Simulation summary

Calculations on AlIn3Sb2Bi2 (space group Fmm2) ([010] axis strained uniaxially by +1%) with MACE-MPA-0 (machine-learned potential) yield a total energy per atom referenced to zero strain of 0.169 meV per atom and a σ (uniaxial, tension positive) of 0.171 GPa.
With DFT (PBEsol), we obtain for SnGeSi2O8 (space group Imm2) ((010) biaxial strain, ε = -2%) (remark: doubtful) a total energy per atom referenced to zero strain of 17.34 meV per atom.
With DFT (PBE), we obtain for NaMgAs (space group P4/nmm) ((001) biaxial strain, ε = -1.2%) a total energy per atom referenced to zero strain of 1.770 meV per atom and an average of the two in-plane principal stresses (tension taken as positive) of -0.907 GPa.
With SevenNet-l3i5 (machine-learned potential), we obtain for Sr2HfMnO6 (space group P4/mmm) (+4.5% strain along the [100] axis, no transverse cell relaxation) (remark: not the ground state) a total energy per atom referenced to zero strain of 21.09 meV per atom and a σ (uniaxial, tension positive) of 10.78 GPa.
Calculations on stannite-type Cu2ZnGeTe4 (ε_biax = +2.4% in the (001) plane, all other strains zero) with PBE+D3(BJ) yield a total energy per atom referenced to zero strain of 10.55 meV per atom and an average of the two in-plane principal stresses (tension taken as positive) of 2.383 GPa.
With DFT (PBEsol), we obtain for Sr2TiRuO6 (space group P4/mmm) ((100) biaxial strain, ε = +1.2%) (remark: doubtful) a total energy per atom referenced to zero strain of 2.872 meV per atom and an average of the two in-plane principal stresses (tension taken as positive) of 3.673 GPa.
With MACE-MPA-0 (machine-learned potential), we obtain for FeCoNi (space group P2/m) (+1.6% strain along the [001] axis, no transverse cell relaxation) a total energy per atom referenced to zero strain of 2.935 meV per atom and a σ (uniaxial, tension positive) of 5.099 GPa.
Calculations on cristobalite-type BAsO4 (space group I-4) ([110] axis strained uniaxially by +1%) with DFT (PBE) yield a total energy per atom referenced to zero strain of 0.145 meV per atom and a σ (uniaxial, tension positive) of 0.706 GPa.
With PET-MAD-S 1.6 (machine-learned potential), we obtain for KCdSb (space group P4/nmm) (-3% biaxial strain in the (001) plane) a total energy per atom referenced to zero strain of 8.793 meV per atom and an average of the two in-plane principal stresses (tension taken as positive) of -1.545 GPa.
Calculations on In3GaPSb3 (space group Pmm2) ((001) biaxial strain, ε = +2.25%) with DFT (PBE) yield a total energy per atom referenced to zero strain of 6.134 meV per atom and an average of the two in-plane principal stresses (tension taken as positive) of 1.296 GPa.
Calculations on FeSi-type RuSi (+1.5% strain along the [001] axis, no transverse cell relaxation) with DFT (PBE) yield a total energy per atom referenced to zero strain of 2.271 meV per atom and a σ (uniaxial, tension positive) of 4.104 GPa.
With PET-OMat-S (machine-learned potential), we obtain for Y2Zn17 (space group R-3m) ([0001] axis strained uniaxially by +1.2%) a total energy per atom referenced to zero strain of 0.890 meV per atom and a σ (uniaxial, tension positive) of 1.456 GPa.
Calculations on a free-standing 2D crystal of HfTi2Se6 (uniaxial strain of +2.4% in the sheet plane, transverse to the shortest primitive vector, no Poisson relaxation) with DFT (PBE) yield a total energy per atom referenced to zero strain of 3.339 meV per atom and a uniaxial stress (tension positive) of 1.323 N/m.
Calculations on Ta3Nb3Ge2 (space group R32) (+1.5% uniaxial strain along [0001]) with PET-OMAD-S (machine-learned potential) yield a total energy per atom referenced to zero strain of 1.822 meV per atom and a σ (uniaxial, tension positive) of 2.320 GPa.
Calculations on alpha-SnO ((001) biaxial strain, ε = +2%) with vdW-DF yield a total energy per atom referenced to zero strain of 6.482 meV per atom and an average of the two in-plane principal stresses (tension taken as positive) of 2.362 GPa.
Calculations on Sn3GeSi2N8 (space group Pm) (ε_biax = +2.4% in the (001) plane, all other strains zero) with MACE-MPA-0 (machine-learned potential) yield a total energy per atom referenced to zero strain of 13.12 meV per atom and an average of the two in-plane principal stresses (tension taken as positive) of 6.166 GPa.
With SevenNet-0 (machine-learned potential), we obtain for Ta9Co2S6 (space group P-62m) ((0001) biaxial strain, ε = -1.5%) a total energy per atom referenced to zero strain of 1.909 meV per atom and an average of the two in-plane principal stresses (tension taken as positive) of -1.080 GPa.
With PET-MAD-S 1.6 (machine-learned potential), we obtain for ZrNi4As2 (space group P42/mnm) (+1% biaxial strain in the (001) plane) a total energy per atom referenced to zero strain of 1.617 meV per atom and an average of the two in-plane principal stresses (tension taken as positive) of 1.937 GPa.
With CHGNet 0.3.0 (machine-learned potential), we obtain for SiGe (space group Cm) (-0.8% biaxial strain in the (001) plane) a total energy per atom referenced to zero strain of 0.612 meV per atom and an average of the two in-plane principal stresses (tension taken as positive) of -0.566 GPa.
Calculations on GeSi2O6 (space group C222) ([010] axis strained uniaxially by +3%) with rigid-ion Morse (force field) yield a total energy per atom referenced to zero strain of 4.477 meV per atom and a σ (uniaxial, tension positive) of 3.296 GPa.
Calculations on TaHf2NbGe4 (space group Pmmm) (+1.2% biaxial strain in the (001) plane) with PET-MAD-S 1.6 (machine-learned potential) yield a total energy per atom referenced to zero strain of 3.214 meV per atom and an average of the two in-plane principal stresses (tension taken as positive) of 2.369 GPa.
With SevenNet-0 (machine-learned potential), we obtain for BaTi2O5 (space group C2/m) ((001) biaxial strain, ε = -3%) a total energy per atom referenced to zero strain of 16.16 meV per atom and an average of the two in-plane principal stresses (tension taken as positive) of -6.532 GPa.
With DFT (PBEsol), we obtain for In6Ga2Te7S (space group Amm2) ([100] axis strained uniaxially by -2%) a total energy per atom referenced to zero strain of 2.378 meV per atom and a σ (uniaxial, tension positive) of -1.299 GPa.
With r2SCAN+D3(BJ), we obtain for Pt4SSe4Te3 (space group Pm) (+1.2% shear strain between [010] and [001]) a total energy per atom referenced to zero strain of 0.308 meV per atom and a shear stress of 0.364 GPa.